First-principles data

crystal & method & result \\
\hline
Cl-doped Ti Σ7(21-30) GB & PBE & GB energy 0.312 J/m²; E_seg -0.721 eV per solute; segregation energy of the least strongly bound solute atom -0.721 eV; excess free volume per unit boundary area 0.596 Å \\
Σ11(113) grain boundary in aluminum with segregated calcium & PBE & GB energy -0.036 J/m²; E_seg -0.553 eV per solute; segregation energy of the least strongly bound solute atom -0.553 eV; excess free volume per unit boundary area 0.994 Å \\
Σ11(113) grain boundary in aluminum with segregated hydrogen & PBE & GB energy 0.076 J/m²; interface separation work (W_sep) 1.60 J/m²; segregation energy of the least strongly bound solute atom -0.267 eV; excess free volume per unit boundary area 0.302 Å \\
Al Σ5(310) GB + B + Mg & PBE & GB energy -0.092 J/m²; interface separation work (W_sep) 1.71 J/m²; E_seg -0.444 eV per solute; segregation energy of the least strongly bound solute atom -0.231 eV \\